When W substituting for Nb in V3TaNb2C6 (P-1) (1 in 4) is calculated with r2SCAN+SOC (remark: doubtful: it includes the strain energy of another functional's geometry), the substitutional energy is 1.6 eV.
We ran r2SCAN on a (110) slab of MgNi₂Al (No. 225) (8.3 Å film) and found that its E_vac − E_F is 4.4 eV.